{"formula": "NaRuO3", "sg": "P21/m", "xc": "PBEsol", "remark": "doubtful: two programs disagree under PBEsol", "spin polarization near the Fermi level [%]": 56.76}
{"formula": "hexagonal CsPo", "sg": "P6₃/mmc", "xc": "PBEsol", "formation enthalpy [eV per atom]": -0.74}
{"formula": "tetragonal Sr₄CaS₅", "sg": "I4/mmm", "xc": "PET-OMat-S (machine-learned potential)", "compression modulus [GPa]": 50}
{"formula": "NbW4CrN6", "sg": "P-6m2", "case": "spins ferromagnetic", "xc": "r2SCAN", "density of states N(E) averaged over approximately E_F ± 0.4 eV [states/eV per atom]": 0.450, "spin polarization near the Fermi level [%]": 3.45, "maximum site-projected spin moment [μ_B]": 3.022}
{"formula": "trigonal Ga₅AlAs₄Sb₂", "sg": "P3m1", "case": "biaxial ε_∥ = -2.4%, (0001) plane", "xc": "HSE06", "computed lowest direct bandgap [eV]": 0.547}
{"formula": "VFeIrNi", "sg": "Pmmm", "case": "+0.5% biaxial strain in the (001) plane", "xc": "HLE17", "remark": "doubtful", "density of states N(E) averaged over approximately E_F ± 0.2 eV [states/eV per atom]": 0.665, "⟨v_F⟩ [10⁵ m/s]": 3.893, "spin polarization near the Fermi level [%]": -55.98, "maximum site-projected spin moment [μ_B]": 2.871}
{"formula": "rhombohedral CaZrN₂", "sg": "R3̄m", "xc": "PBEsol", "lowest zone-center optical phonon frequency (negative if imaginary) [1/cm]": 145.8}
{"formula": "orthorhombic RbH₂I", "sg": "Pmmn", "xc": "HSE06+BSE", "BSE refractive index at 589 nm": 1.857}
{"formula": "orthorhombic InGa₄P₂Bi₃", "sg": "Imm2", "xc": "r2SCAN", "mean atomic volume [Å^3/atom]": 27.7}
{"formula": "Ta2Sn3Te10", "sg": "P-3m1", "case": "+1% biaxial strain in the (0001) plane", "xc": "BEEF-vdW", "computed electronic band gap [eV]": 0.00}
{"formula": "tetragonal Ba₆MgHg", "sg": "I4/mmm", "xc": "r2SCAN", "formation enthalpy [eV per atom]": -0.15}
{"formula": "rhombohedral Hf₃Mo₂C₂N₃", "sg": "R3m", "case": "at 7.5 GPa", "xc": "HSE06", "density of states N(E) averaged over approximately E_F ± 0.2 eV [states/eV per atom]": 0.305}
{"formula": "rhombohedral GaAl₃As₄", "sg": "R3m", "case": "biaxial ε_∥ = -3%, (0001) plane", "xc": "PBEsol", "strain component in the direction normal to (0001) [%]": 1.646}
{"formula": "SrCl2", "sg": "R-3m", "xc": "PET-OMat-S+D3(BJ) (machine-learned potential)", "elastic modulus C44 [GPa]": 21.48, "ν_H": 0.219, "experimental value": "SrCl2 (fluorite, Fm-3m): Poisson's ratio = 0.328 (300 K, Hill average from single-crystal constants, resonance)"}
{"formula": "quaternary Heusler MnRhCoSn", "xc": "MACE-MPA-0 (machine-learned potential)", "modulus of rigidity (Hill average) [GPa]": 54.50, "Young's modulus (Voigt–Reuss–Hill average) [GPa]": 148.1, "elastic modulus C11 [GPa]": 202.1, "elastic modulus C12 [GPa]": 159.9, "elastic modulus C44 [GPa]": 100.6, "ν_H": 0.358}
{"formula": "orthorhombic Zn₄SSe₃", "sg": "Amm2", "case": "ε_[010] = -0.5%, uniaxial", "xc": "Stillinger-Weber (force field)", "mean atomic volume [Å^3/atom]": 22.0}